DFT results

1. the gas-phase abstraction W((CH3)3CN)2(N(CH3)2)2 + OH → W(CH3C(CH2)(CH3)N)((CH3)3CN)(N(CH3)2)2 + H2O: transition-state theory with Eckart tunneling on ωB97M-V//ωB97X-D3(BJ) (remark: not checked against measurements; overstated, as the saddle lies below the reactants) log10 k_HPL at 100 °C (k in cm³/molecule/s) -12.3, log10 k_HPL at 200 °C (k in cm³/molecule/s) -12.5, log10 k_HPL at 300 °C (k in cm³/molecule/s) -12.6, log10 k_HPL at 400 °C (k in cm³/molecule/s) -12.7
2. MgSe4Zn3 in P-43m, silicon at an interstitial site (Si_i), an ordered alloy: r2SCAN (remark: the spin is unsure; a lower state may be missing) N_unpaired (q = +2) 0.0, N_unpaired (q = +1) 1, N_unpaired (q = 0) 0.0, N_unpaired (q = -1) 1, m_loc(Si), q = +1, PAW-sphere projection 0.18 μ_B, m_loc(Si), q = -1, PAW-sphere projection 0.21 μ_B
3. sapphire (aluminium oxide), chlorine–carbon complex (ClO–CAl), charge 0, C1 symmetry: RPBE at r2SCAN's lattice average C–O bond length over 2 bonds to the defect C 1.411 Å
4. α-cristobalite SiO2(101) surface with 4.9 single silanol groups per nm², band of the symmetric C-H stretch of CH3 bonded to C (2 modes per cell) at the reacting site after the step O-H* + Ru(EtCp)(dmpd) → O-Ru(dmpd)* + EtCpH (dmpd = 2,4-dimethylpentadienyl), 1.6 nm² cell: PBEsol (remark: not checked against measurements; the product may have lower forms) integrated IR absorption intensity per cell, polarised along the surface normal 7.7 km/mol